We ran r²SCAN on Na6WP4 [P63mc] (at 300 K) and found that its frequency below which heat is carried (50%) is 38 cm-1 and its frequency below which heat is carried (90%) is 96 cm-1. We ran r²SCAN on orthorhombic STa2 [Pbcm] (at a temperature of 600 K) and found that its frequency below which heat is carried (50%) is 56 cm-1 and its frequency below which heat is carried (90%) is 161 cm-1. We ran r²SCAN on monoclinic Ca2CuO8Rh3 [Cm] (at a temperature of 600 K) and found that its frequency below which heat is carried (50%) is 59 cm-1 and its frequency below which heat is carried (90%) is 186 cm-1. When monoclinic KLaSe4Si [P2_1] (at a temperature of 600 K) is calculated with r2SCAN+rVV10, the frequency below which heat is carried (50%) is 25 cm-1 and the frequency below which heat is carried (90%) is 137 cm-1. When triclinic AuCuF5 [P-1] (at a temperature of 300 K) is calculated with r²SCAN, the frequency below which heat is carried (50%) is 53 cm-1 and the frequency below which heat is carried (90%) is 247 cm-1. We ran r²SCAN on monoclinic CeEr3S6 [P2_1/m] (at a temperature of 300 K) and found that its frequency below which heat is carried (50%) is 42 cm-1 and its frequency below which heat is carried (90%) is 100 cm-1. We ran r²SCAN on orthorhombic InP3Si [Pnma] (at a temperature of 300 K) and found that its frequency below which heat is carried (50%) is 53 cm-1 and its frequency below which heat is carried (90%) is 187 cm-1. When Rh2Te2IBr [Cm] (at 600 K) is calculated with r2SCAN+rVV10, the frequency below which heat is carried (50%) is 46 cm-1 and the frequency below which heat is carried (90%) is 78 cm-1. When triclinic FeMgO7P2 [P-1] (at a temperature of 300 K) is calculated with r2SCAN+U, the frequency below which heat is carried (50%) is 70 cm-1 and the frequency below which heat is carried (90%) is 201 cm-1. We ran r²SCAN on MoPt2-type VPt2 [Immm] (at 600 K) and found that its frequency below which heat is carried (50%) is 77 cm-1 and its frequency below which heat is carried (90%) is 166 cm-1. We ran r²SCAN on tetragonal GeIn2N4Zn [I-42m] (at a temperature of 600 K) and found that its frequency below which heat is carried (50%) is 70 cm-1 and its frequency below which heat is carried (90%) is 136 cm-1. We ran r²SCAN on Ba3(BO3)As [P63/mmc] (at 300 K) and found that its frequency below which heat is carried (50%) is 40 cm-1 and its frequency below which heat is carried (90%) is 203 cm-1. We ran r²SCAN on pekovite (B2O8Si2Sr) (at a temperature of 600 K) and found that its frequency below which heat is carried (50%) is 74 cm-1 and its frequency below which heat is carried (90%) is 420 cm-1. We ran r2SCAN+rVV10 on monoclinic Al2SSe2 [C2/m] (at a temperature of 300 K) and found that its frequency below which heat is carried (50%) is 43 cm-1 and its frequency below which heat is carried (90%) is 115 cm-1. We ran r²SCAN on monoclinic CuO7P2Sr [P2_1/c] (at a temperature of 600 K) and found that its frequency below which heat is carried (50%) is 54 cm-1 and its frequency below which heat is carried (90%) is 189 cm-1. We ran r²SCAN on tetragonal AsFMgSr [P4/nmm] (at a temperature of 600 K) and found that its frequency below which heat is carried (50%) is 67 cm-1 and its frequency below which heat is carried (90%) is 252 cm-1. We ran r2SCAN+U on tetragonal CoO6SbZr [P4_2nm] (at a temperature of 300 K) and found that its frequency below which heat is carried (50%) is 77 cm-1 and its frequency below which heat is carried (90%) is 222 cm-1. When tetragonal RhTi2 [I4/mmm] (at a temperature of 600 K) is calculated with r²SCAN, the frequency below which heat is carried (50%) is 127 cm-1 and the frequency below which heat is carried (90%) is 244 cm-1. When trigonal AsBiCaMg2 [P3m1] (at a temperature of 300 K) is calculated with r2SCAN+rVV10, the frequency below which heat is carried (50%) is 41 cm-1 and the frequency below which heat is carried (90%) is 116 cm-1. When monoclinic S6TiZr [Pm] (at a temperature of 300 K) is calculated with r2SCAN+rVV10, the frequency below which heat is carried (50%) is 61 cm-1 and the frequency below which heat is carried (90%) is 151 cm-1. We ran r2SCAN+rVV10 on Cs2Hg3Ge2S8 [P-1] (at 300 K) and found that its frequency below which heat is carried (50%) is 19 cm-1 and its frequency below which heat is carried (90%) is 64 cm-1. When BaCa3Se4 [P63/mmc] (at 600 K) is calculated with r2SCAN+rVV10, the frequency below which heat is carried (50%) is 70 cm-1 and the frequency below which heat is carried (90%) is 123 cm-1. When InRuO4 [P2/c] (at 300 K) is calculated with r²SCAN, the frequency below which heat is carried (50%) is 73 cm-1 and the frequency below which heat is carried (90%) is 182 cm-1. We ran r²SCAN on CdAs2O6 [P-31m] (at 300 K) and found that its frequency below which heat is carried (50%) is 93 cm-1 and its frequency below which heat is carried (90%) is 368 cm-1.